DFT results

| formula | case | functional | ²⁷Al C_Q [MHz] | local spin population from Voronoi analysis [electrons] |
|---|---|---|---|---|
| theta-aluminum oxide | N_O-V_Al, charge -2, spin 1, on the Al site with 4 O at a mean 1.77 Å and the O site with 3 Al at a mean 1.83 Å, about Cs symmetry, nucleus: Al with 6 O at 1.81 to 2.08 Å, part of the defect, 6.33 Å from the atom with the most spin | DD-PBE0 on HSE06 geometries | -11.9 | 0.000 |
| aluminum nitride (AlN) | B_Al-V_N, charge 0, spin 1/2, about Cs symmetry, nucleus: Al with 4 N at 1.88 to 1.94 Å, 3.01 Å from the atom with the most spin | r2SCAN on HSE06 geometries | 3.06 | 0.007 |